Calculated properties

Task: estimate the DFT (PBEsol) result for a (100) film of ZrAu2Al2 (about 8 Å thick, with Ga for the outermost Al) (remark: doubtful: the cells may differ in a second way, such as a distortion that only some of them made, so their differences needn't come from the stated change).
Answer: average DOS within approximately ±0.2 eV of the Fermi level 0.556 states/eV per atom

Task: estimate the MACE-MPA-0 (machine-learned potential) result for In3P2As (Pmn21).
Answer: lowest zone-centre optic mode frequency (negative when imaginary) 42.86 cm^-1

Task: estimate the DFT (PBEsol) result for the (0001) surface of MoV4 (R-3m) (17.4 Å thick).
Answer: specific surface energy 3.3 J/m2

Task: estimate the SevenNet-0 (machine-learned potential) result for a neutral Cu vacancy in Ag7Cu (I4/mmm) (32-atom cell, Ag-rich).
Answer: defect formation enthalpy ΔH_f 0.6 eV

Task: estimate the EAM (force field) result for Fe3Pt2Ni (C2/m).
Answer: bulk elastic modulus 173 GPa

Task: estimate the r2SCAN meta-GGA result for the (110) surface of Pd3NiCu2 (P4/mmm) (4.1 Å film).
Answer: average DOS within approximately ±0.2 eV of the Fermi level 0.657 states/eV per atom, spin polarisation near the Fermi level -41.18 % and max. atomic spin moment m_s 1.253 μB

Q: What does GW (G0W0 from PBE) give for HfSrBaSe4 (Pm)?
A: The computed electronic band gap is 3.3 eV.

Task: estimate the r2SCAN meta-GGA result for a film with its surfaces parallel to the (100) planes of Nb8Ta (ca. 10 Å thick, outermost niobium exchanged for chromium) (remark: doubtful).
Answer: average DOS within approximately ±0.2 eV of the Fermi level 1.096 states/eV per atom

Q: What does DFT (PBEsol) give for the (110) surface of GaCu2Y2 (Cmmm) (11.6 Å thick)?
A: The specific surface energy is 1.5 J/m2.

Task: estimate the r2SCAN meta-GGA result for Ni substituting for Co (site 6 of 7) in RhCo (P3m1) (4.76% Ni).
Answer: a 2.632 Å, c-axis length 29.13 Å, average distance from the dopant site to its 12 nearest neighbors 2.547 Å and change in average atomic volume -0.002 %

Task: estimate the MS0 result for the (11-20) surface of Hf6SnC (R-3) (12.7 Å film).
Answer: work function 3.6 eV

Q: What does HSE06 hybrid DFT give for Pt5Ag4 (I4/mmm)?
A: The E_form is 0.0 eV/atom.

Task: estimate the HSE06 hybrid DFT result for ordered Cs0.25Li0.75Ta0.25Nb0.75S3 (R-3).
Answer: E_form -1.0 eV/atom

Q: What does DFT (PBEsol) give for BaAu2GaAl (P4/nmm)?
A: The cell volume per atom is 22 Å^3/atom.

Task: estimate the DFT (PBEsol) result for RbCrSe2 (R3m).
Answer: max. atomic spin moment m_s 2.816 μB

Q: What does HSE03 give for Pb_As in Y5As3 (P-31m) (1 of 18 replaced)?
A: The average DOS within approximately ±0.4 eV of the Fermi level is 0.618 states/eV per atom.

Task: estimate the PET-OMat-S (machine-learned potential) result for a neutral Ar interstitial in Sr2CaCu2 (P4/mbm) (30-atom cell, from the pure elements).
Answer: defect formation enthalpy ΔH_f 0.7 eV

Q: What does r2SCAN meta-GGA give for the (110) surface of Na2LiCoH6 (Fm-3m) (7.4 Å film)?
A: The specific surface energy is 0.7 J/m2.

Q: What does HSE06 hybrid DFT give for Co_Ni in NiNbB (P-62m) (1 of 9 replaced) (remark: doubtful: it includes the strain energy of another functional's geometry)?
A: The substitution energy E_sub is -0.2 eV.

Task: estimate the N12-SX result for AlZnNO (Pca21).
Answer: median ħω of optical transitions 10.89 eV

Q: What does LAK give for the (100) surface of Na2PdH4 (I4/mmm) (13.1 Å film) (remark: doubtful: it includes the strain energy of another functional's geometry)?
A: The specific surface energy is 0.4 J/m2.

Q: What does DFT (PBEsol) give for a neutral Si interstitial in La2Ru5Si4 (Fmmm) (33-atom cell) (remark: doubtful: the average over energy may be far from the value at the Fermi level itself, and can even change the other way)?
A: The average DOS within approximately ±0.4 eV of the Fermi level is 0.399 states/eV per atom.

Q: What does PET-OMat-S (machine-learned potential) give for InRh8 (I4/mmm)?
A: The E_form is 0.0 eV/atom.

Q: What does r²SCAN+rVV10 give for LaRh6Sn4 (P-6m2)?
A: The average DOS within approximately ±0.4 eV of the Fermi level is 0.448 states/eV per atom.

Task: estimate the r²SCAN+rVV10 result for Bi_Ru (site 1 of 2) in Ru3Ba4O10 (Cmce) (1 of 6 replaced) (remark: doubtful: it includes the strain energy of another functional's geometry).
Answer: substitution energy E_sub 1.9 eV

Task: estimate the DFT (PBEsol) result for the (101) surface of Rb2TeO2F4 (I4/m) (5.1 Å film).
Answer: IP 6.3 eV

Task: estimate the BEEF-vdW result for Nb6Si5 (C2/c).
Answer: average DOS within approximately ±0.4 eV of the Fermi level 0.544 states/eV per atom

Task: estimate the MACE-MPA-0 (machine-learned potential) result for YCo2BGe (I4mm).
Answer: cell volume per atom 14 Å^3/atom

Task: estimate the MACE-MPA-0 (machine-learned potential) result for the (100) surface of NaIO3 (Pnma) (12.8 Å film).
Answer: specific surface energy 0.3 J/m2

Q: What does DFT (PBEsol) give for the (10-10) surface of zinc telluride (P63mc) (7.4 Å thick)?
A: The IP is 5.2 eV.
In experiments on ZnTe (cubic), the ionisation energy is 5.76 eV (298 K, photoelectric threshold).

Task: estimate the MACE-MPA-0 (machine-learned potential) result for Si_Al in AlCu6Ti (Pmm2) (1 of 4 replaced).
Answer: substitution energy E_sub 0.7 eV

Task: estimate the r2SCAN meta-GGA result for Ga2SiTe (I-42d).
Answer: harmonic mean of the directional hole effective masses 0.166 mₑ, modulus of rigidity (Hill average) 35.61 GPa, VRH-averaged elastic modulus E 88.50 GPa, elastic stiffness constant C11 90.78 GPa, elastic stiffness constant C12 40.55 GPa and elastic stiffness constant C13 40.13 GPa